DFT results

Al2 Ga9 In13 Se24 (space group P31m, No. 157), close pair by HSE06+D3(BJ) (remark: doubtful: it includes the strain energy of another functional's geometry) -> pair binding energy (negative = bound) 0.178 eV